With hybrid DFT (HSE06), we obtain for chromium disilicide (CrSi₂) in Fddd (+1.12% shear, axes [010] and [100]) a calculated smallest direct gap of 1.089 eV, a median energy of the optical transitions of 4.168 eV, an energy relative to the unstrained cell of 0.862 meV/atom and a shear stress of 2.178 GPa. As measured, unstrained CrSi2 (P6222) has a smallest direct gap of 0.67 eV (optical absorption).
Calculations on rutile tin(IV) oxide (under biaxial strain of -0.75% in the (100) plane) with GLLB-SC yield a calculated smallest direct gap of 3.328 eV. Measurements on unstrained SnO2 (rutile, P42/mnm) find a band gap of 3.5 eV.
Calculations on B₄BiAsSb₂ in Amm2 with evGW0@r2SCAN yield a calculated smallest direct gap of 1.060 eV and a median energy of the optical transitions of 5.317 eV.
Calculations on Ti3Pt2NiSi3 in P3m1 (-2% uniaxial strain along [11-20]) with DFT (r2SCAN) yield a calculated smallest direct gap of 1.351 eV.
With GW (G₀W₀@r2SCAN), we obtain for Sr₃MgO₄ in Pm-3m a calculated smallest direct gap of 4.030 eV.
With B3LYP, we obtain for mercury dichloride (HgCl₂) in P-3m1 a calculated smallest direct gap of 3.708 eV. When HgCl2 (Pnma) is measured, the band gap is 4.4 eV.
With hybrid DFT (HSE06), we obtain for copper niobium sulfide (Cu₃NbS₄) in I-42m (cell parameters taken from Cu₃NbSe₄) a calculated smallest direct gap of 1.591 eV.
Calculations on C6H5NO3 in P21/m (at 1 GPa) with DD-PBE0 yield a calculated smallest direct gap of 5.184 eV.
Calculations on CaNaAuGeS₄ in C2 (under biaxial strain of -3% in the (010) plane) with hybrid DFT (HSE06) yield a calculated smallest direct gap of 2.673 eV, a hole mass (harmonic mean over directions) of 0.809 m_e, an energy relative to the unstrained cell of 11.54 meV/atom and a mean in-plane stress, positive in tension of -2.560 GPa.
Calculations on Na₂SeS in P6₃mc ((10-10) in-plane biaxial strain of +1.6%, no out-of-plane cell relaxation) with hybrid DFT (HSE06) yield a calculated smallest direct gap of 1.831 eV, a hole mass (harmonic mean over directions) of 0.923 m_e, an energy relative to the unstrained cell of 1.488 meV/atom and a mean in-plane stress, positive in tension of 0.860 GPa.
With LAK, we obtain for SnGe₂Si₂ in Imm2 a calculated smallest direct gap of 0.495 eV.
Calculations on CsClF₆ in R-3m with DFT (LDA) yield a calculated smallest direct gap of 3.319 eV.
With DD-r2SCANH, we obtain for C₆H₁₄P₄O₄Te₂ in P-1 (under biaxial strain of -1.2% in the (001) plane) a calculated smallest direct gap of 1.684 eV.
Calculations on Rb2NbVS4 in P-6m2 with hybrid DFT (HSE06) yield a calculated smallest direct gap of 0.372 eV.
With MS-PBEl, we obtain for SrCaTi4O10 in P1 (-1% biaxial strain in the (100) plane) a calculated smallest direct gap of 3.497 eV.
Calculations on zinc(II) sulfide (ZnS) in R3m (cell parameters taken from ZnSe) with hybrid DFT (HSE06) yield a calculated smallest direct gap of 2.623 eV. Experimentally, unstrained ZnS (zincblende, F-43m) has a band gap of 3.8 eV (direct).
Calculations on high-pressure clinoenstatite (MgSiO3) in C2/c (+2% biaxial strain in the (100) plane) with revTPSS yield a calculated smallest direct gap of 4.883 eV. When unstrained MgSiO3 (enstatite, Pbca) is measured, the band gap is 8.8 eV (300 K, normal-incidence specular reflectance).
With QSGW, we obtain for CaBi₂GeO₆ in R3 (cell parameters taken from CaBi₂NbO₆) a calculated smallest direct gap of 4.647 eV and a median energy of the optical transitions of 8.047 eV.
With MN15, we obtain for C12H14Cl4N4O2Pt in P-1 (at 1.5 GPa) a calculated smallest direct gap of 4.774 eV.
With hybrid DFT (HSE06), we obtain for BaSr3O8 in Pmm2 (+3.38% shear strain between [001] and [100]) a calculated smallest direct gap of 4.581 eV and a median energy of the optical transitions of 11.47 eV.
Calculations on Zn2NF in I41/amd with r2SCANh yield a calculated smallest direct gap of 1.643 eV.
With DFT (LDA), we obtain for Hf₅SnN₈ in F-43m a calculated smallest direct gap of 0.829 eV.
Calculations on Ge₃Si₃N₈ in R3 (under biaxial strain of +1.5% in the (0001) plane) with DD-r2SCANH yield a calculated smallest direct gap of 4.871 eV.
Calculations on Sr₄ZnCdSn₄O₂S₁₂ in P-4 with hybrid DFT (HSE06) yield a calculated smallest direct gap of 3.189 eV, a shear modulus (Hill average) of 19.24 GPa, a Young's modulus (Hill average) of 49.88 GPa, an elastic constant C11 of 69.68 GPa, an elastic constant C12 of 31.96 GPa and an elastic constant C13 of 22.12 GPa.
Calculations on LiHfRhPb in F-43m with rVV10 yield a calculated smallest direct gap of 1.163 eV.
With HSE06+D3, we obtain for HfSn₂Se₆ in R-3 (under biaxial strain of +1% in the (0001) plane) a calculated smallest direct gap of 1.199 eV, an energy relative to the unstrained cell of 1.878 meV/atom and a mean in-plane stress, positive in tension of 1.162 GPa.
Calculations on BiIrF₆ in R-3 with hybrid DFT (HSE06) yield a calculated smallest direct gap of 3.841 eV.
Calculations on Mg₂Hg₃Zn₂Te₇ in R3m (under biaxial strain of -2.25% in the (10-10) plane) with mBEEF yield a calculated smallest direct gap of 0.322 eV.
With DD-r2SCANH, we obtain for Y₂C₃N₆ in C2/m (under biaxial strain of +1.2% in the (001) plane) a calculated smallest direct gap of 4.554 eV.
With LMBJ, we obtain for Sc2AsPO6 in R3m a calculated smallest direct gap of 4.445 eV.
With WC, we obtain for Cd₂SSe in P3m1 a calculated smallest direct gap of 0.633 eV.
Calculations on Cs₂SiAsP in Ima2 with DFT (r2SCAN) yield a calculated smallest direct gap of 1.911 eV.